Compound	Space group	Case	Method	Deformation potential Ξ of the conduction band [eV]
HgAg2SiTe4	I-4, No. 82	temperature: 600, bands: hse06, carriers: electrons, doping: 19	strained cells' levels (r2SCAN, without spin-orbit coupling)	5.7